First-principles data

Compound  System  Method  Remark  (-/+) thermodynamic transition level below the conduction band edge [eV]
substitutional F at the O site in low-density amorphous InGaZnO4 (ρ = 4.75 g/cm³)  at an O site originally bonded to Ga at 1.83 Å, Ga at 1.85 Å, Zn at 1.90 Å  HSE06 (relaxed in HSE06)  a learned potential made the glass; not checked against measurements; one site in one model  -0.34